First-principles data

Within r2SCAN, the (110) surface of Sc2Fe2RuAl (space group Cmcm) is found to have a work function φ of 3.41 eV.
Within r2SCAN, YAlGeO5 (space group Pbam) is found to have a D_calc of 5.27 g/cc, a ΔE vs. competing phases of -19 meV atom⁻¹ and a cohesive energy (E_coh) of 6.24 eV/atom.
tellurium dioxide (space group P2_1/c) was studied in r2SCAN+rVV10, where its formation energy from the elements equals -1.09 eV/atom. When TeO2 (P41212) is measured, the formation enthalpy is -77.69 kcal/mol (298 K).
Within r2SCAN, v_La^{0} in NaCaLa3Pt5As5 (space group Cc) (La-rich) is found to have a defect formation enthalpy ΔHf of 5.48 eV.
ordered In0.5Al0.5Se (space group I4/mcm) was studied in r2SCAN+rVV10, where its net magnetization equals 0.00 μB/atom.
KBa2PCl2 (space group P6_3mc) was studied in r2SCAN+rVV10, where its net magnetization equals 0.00 μB/atom.
WTeSe (space group P63mc) was studied in r2SCAN+rVV10, where its formation energy from the elements equals -0.32 eV/atom.
Within LDA, La2Pt6Si (space group R-3m) is found to have a formation energy from the elements of -1.04 eV/atom.